At the HSE06 on r²SCAN geometries level, an O atom (bonded to 4 Zn; 3.08 Å from the defect) at interstitial H (charge +1; as a hydroxyl; nearest metals Zn at 2.4 Å, Zn at 2.5 Å, In at 2.6 Å, In at 2.9 Å and Zn at 2.9 Å) in amorphous indium-zinc oxide (1:3 In:Zn) (remark: such values missed their lab check; a learned potential made the glass; includes a lasting rearrangement of the glass; the sign means little, as η is near 1) shows a ¹⁷O QCC (C_Q) of 1.55 MHz.
According to r²SCAN with semicore states, an O atom (bonded to 1 In and 2 Zn at 1.87 to 2.22 Å) in amorphous In-Ga-Zn-O (In:Ga:Zn = 1:3:6) (sample 5, generated by quenching, no defect introduced) (remark: such values missed their lab check; a learned potential made the glass) has a ¹⁷O QCC (C_Q) of 1.85 MHz.
At the r²SCAN with semicore states level, an O atom (bonded to 3 Ga at 1.85 to 2.16 Å) in amorphous In-Ga-Zn oxide (In:Ga:Zn = 1:4:1) (defect-free, quenched sample 5) (remark: such values missed their lab check; a learned potential made the glass) shows a ¹⁷O QCC (C_Q) of -6.06 MHz.
At the HSE06 on r²SCAN geometries level, an O atom (neighbours Ga at 1.87 Å (which has 4 O), In at 2.14 Å (6 O), In at 2.24 Å (5 O), In at 2.32 Å (4 O); 2.65 Å from the defect) at an O vacancy with one H 2.9 Å away (charge -1; as H on metal; the missing O was bonded to 2 In, 1 Ga and 1 Zn; the metals nearest to the vacant site are Ga at 1.6 Å, In at 1.9 Å, Zn at 2.3 Å, In at 2.3 Å and Zn at 3.0 Å) in amorphous In-Ga-Zn oxide (In:Ga:Zn = 2:1:1) (remark: such values missed their lab check; a learned potential made the glass; it may ionize in a larger cell; metals trap two of the electrons, and in HSE06 such forms are almost never as stable as charge +1) shows a ¹⁷O QCC (C_Q) of -2.44 MHz and a quadrupolar asymmetry parameter ηQ of 0.80.
According to HSE06 on r²SCAN geometries, an O atom (bonded to 2 Ga and 1 Zn; 3.61 Å from the defect) at an O vacancy holding two H (charge +2; as one H on metal and a hydroxyl; the missing O was bonded to 2 In and 2 Ga; nearest metals Ga at 1.9 Å, Ga at 2.4 Å, In at 2.5 Å, In at 3.0 Å and In at 3.4 Å) in amorphous In-Ga-Zn oxide (In:Ga:Zn = 2:3:1) (remark: such values missed their lab check; a learned potential made the glass) has a ¹⁷O QCC (C_Q) of 4.59 MHz.
According to r²SCAN, an O atom (bonded to 2 In and 2 Zn; 3.74 Å from the defect) at an O vacancy holding two H (charge +2; as one H on metal and a hydroxyl; the missing O was bonded to 1 In and 3 Zn; nearest metals Zn at 1.9 Å, Zn at 2.0 Å, In at 2.2 Å, Zn at 2.2 Å and Zn at 2.8 Å) in amorphous indium-zinc oxide (1:2 In:Zn) (remark: such values missed their lab check; a learned potential made the glass) has a ¹⁷O QCC (C_Q) of -2.01 MHz and a quadrupolar asymmetry parameter ηQ of 0.72.
According to LAK on r²SCAN geometries, an O atom (bonded to 3 In and 1 Zn; 3.31 Å from the defect) at an O vacancy (charge +2; the missing O was bonded to 3 In; nearest metals In at 2.3 Å, In at 2.4 Å, In at 2.5 Å, Zn at 3.2 Å and In at 3.4 Å) in amorphous In-Ga-Zn-O (In:Ga:Zn = 2:1:2) (remark: such values missed their lab check; a learned potential made the glass; includes a lasting rearrangement of the glass) has a ¹⁷O QCC (C_Q) of 2.14 MHz.
According to HSE06 on r²SCAN geometries, an O atom (bonded to 2 Ga and 1 Zn; 3.61 Å from the defect) (the higher in coupling of 2 such) at an O vacancy (charge +2; the missing O was bonded to 4 Zn; nearest metals Zn at 2.2 Å, Zn at 2.6 Å, Zn at 2.8 Å, Ga at 3.1 Å and Zn at 3.3 Å) in amorphous gallium-zinc oxide (1:2 Ga:Zn) (remark: such values missed their lab check; a learned potential made the glass; includes a lasting rearrangement of the glass) has a ¹⁷O QCC (C_Q) of 5.90 MHz.
According to r²SCAN, an O atom (bonded to 3 In and 1 Zn; 2.71 Å from the defect) at an O vacancy (charge +2; the missing O was bonded to 2 In and 2 Zn; nearest metals In at 2.2 Å, Zn at 2.5 Å, Zn at 2.5 Å, Zn at 2.9 Å and Zn at 3.2 Å) in amorphous In-Ga-Zn-O (In:Ga:Zn = 5:1:6) (remark: such values missed their lab check; a learned potential made the glass; includes a lasting rearrangement of the glass) has a ¹⁷O QCC (C_Q) of 2.38 MHz and a quadrupolar asymmetry parameter ηQ of 0.76.
At the HSE06 on r²SCAN geometries level, an O atom (bonded to 1 In and 2 Ga; 2.40 Å from the defect) at an O vacancy (charge +2; the missing O was bonded to 1 In and 2 Ga; nearest metals Ga at 2.0 Å, Ga at 2.1 Å, In at 2.2 Å, Ga at 3.3 Å and Ga at 3.5 Å) in amorphous indium-gallium oxide (1:2 In:Ga) (remark: such values missed their lab check; a learned potential made the glass) shows a ¹⁷O QCC (C_Q) of 6.41 MHz.
At the LAK on r²SCAN geometries level, an O atom (bonded to 3 Ga; to 1 In and 3 Ga without the defect; 3.71 Å from the defect) at an O vacancy with one H 4.3 Å away (charge +1; as H on metal; the missing O was bonded to 3 Ga and 1 Zn; the metals nearest to the vacant site are Ga at 2.1 Å, Zn at 2.2 Å, Ga at 2.4 Å, Ga at 2.5 Å and Ga at 3.1 Å) in low-density amorphous structure of InGaZnO4 at 5.53 grams per cubic centimetre (remark: such values missed their lab check; a learned potential made the glass; the structure isn't a minimum in HSE06) shows a ¹⁷O QCC (C_Q) of 4.37 MHz.
According to LAK on r²SCAN geometries, an O atom (bonded to 1 In and 2 Ga at 1.84 to 2.05 Å) in amorphous In-Ga oxide (In:Ga = 1:5) (defect-free, quenched sample 5) (remark: such values missed their lab check; a learned potential made the glass) has a ¹⁷O QCC (C_Q) of 5.03 MHz.
According to LAK on r²SCAN geometries, an O atom (bonded to 2 Ga and 1 Zn; 3.19 Å from the defect) at interstitial H (charge -1; as H on metal; nearest metals Zn at 1.6 Å, Ga at 1.9 Å, Ga at 2.9 Å, Ga at 2.9 Å and Ga at 3.0 Å) in amorphous Ga-Zn oxide (Ga:Zn = 2:1) (remark: such values missed their lab check; a learned potential made the glass; usually not the lowest form at this charge) has a ¹⁷O QCC (C_Q) of 5.24 MHz.
At the r²SCAN level, an O atom (bonded to 1 In and 2 Ga; 2.88 Å from the defect) at interstitial H (charge -1; as a hydroxyl; nearest metals Ga at 2.3 Å, In at 2.6 Å, In at 2.7 Å, Ga at 2.7 Å and Ga at 2.7 Å) in amorphous indium-gallium oxide (1:1 In:Ga) (remark: such values missed their lab check; a learned potential made the glass; metals trap two of the electrons, and in HSE06 such forms are almost never as stable as charge +1; includes a lasting rearrangement of the glass) shows a ¹⁷O QCC (C_Q) of 6.06 MHz and a quadrupolar asymmetry parameter ηQ of 0.44.
According to LAK on r²SCAN geometries, an O atom (bonded to 2 In and 1 Ga; 3.36 Å from the defect) at an O vacancy (charge 0; the missing O was bonded to 2 In, 1 Ga and 1 Zn; nearest metals Zn at 1.7 Å, Ga at 2.0 Å, In at 2.4 Å, In at 2.6 Å and Ga at 3.2 Å) in amorphous In-Ga-Zn-O (In:Ga:Zn = 4:1:1) (remark: such values missed their lab check; a learned potential made the glass) has a ¹⁷O QCC (C_Q) of 5.61 MHz.
At the r²SCAN level, an O atom (bonded to 2 Ga and 1 Zn; 2.53 Å from the defect) at an O vacancy holding two H (charge 0; as two H on metals; the missing O was bonded to 3 Ga; nearest metals Ga at 1.8 Å, Ga at 2.1 Å, Ga at 2.2 Å, Ga at 3.1 Å and Zn at 3.4 Å) in amorphous gallium-zinc oxide (5:1 Ga:Zn) (remark: such values missed their lab check; a learned potential made the glass) shows a ¹⁷O QCC (C_Q) of 5.32 MHz and a quadrupolar asymmetry parameter ηQ of 0.76.